Computed values

We ran evGW0 from r2SCAN on Na2MoO4 [Fd-3m] and found that its Eg^dir (evGW₀) is 7.83 eV. Experimentally, Na2MoO4 (Fd-3m) has an optical gap of 4.57 eV (absorption edge from [F(R)hv]^2 plot, UV-Vis diffuse reflectance).

When K3Pb2F11 [#87] is calculated with r²SCAN, the calculated E_gap is 3.87 eV.

When gallium-doped germanium grown at 650 °C with a dopant concentration of 10^20.2 cm⁻³ is calculated with VASP (PBEsol), the log10 p (cm^-3) is 20.20 and the chemical-potential supersaturation is -0.446 eV.

We ran GGA-PBE on Ni2B2O(1 0 1) surface [#139] (NM calculation) and found that its surface energy γ is 1.37 J m-2.